Compound; Symmetry; Case; Functional; Result
PrFeGe2O7; P21/c; -; r²SCAN+U; bulk modulus B0 140 GPa
inverse Heusler Fe2CoSi; -; (110) facet; r2SCAN; "O adsorption energy (r2SCAN) -0.77 eV; C adsorption energy (r2SCAN) 1.68 eV; r²SCAN adsorption energy difference ΔE_C* − ΔE_O* 2.451 eV"
Mn1 Ni4; I4/m; double counting: fixed, kelvin: 600; r²SCAN+DMFT at 600 K with a fixed double counting, paramagnetic; "DMFT bandgap Eg in the PM phase 0.0 eV; largest PM-state long-lived site magnetic moment along one axis calculated with DMFT 3.31 Bohr magnetons; largest DMFT instantaneous on-site magnetic moment (z component) 3.53 Bohr magnetons"
Ag1 Sb1 Se3; Pnma; -; r²SCANh; E_form -0.13 eV per atom